First-principles data

crystal & space group & case & method & remark & result \\
\hline
β-Si₃N₄ & - & V_N–V_Si, N site with Si coordination number 3 and average bond distance 1.73 Å, supercell moment 1 μB for charge -2, 0 μB for charge -3 & HISS & one charge is never the lowest (negative U); this method missed its lab check & transition level above valence band (-2/-3) 2.94 eV; transition level below conduction band (-2/-3) 3.69 eV \\
monoclinic HfO₂ & P2₁/c & Ir_Hf, spin magnetic moments of 0 and 1 μB in charge states -1 and -2, respectively & DFT-HSE06 & one charge is never the lowest (negative U) & transition level above valence band (-1/-2) 4.74 eV; transition level below conduction band (-1/-2) 0.98 eV \\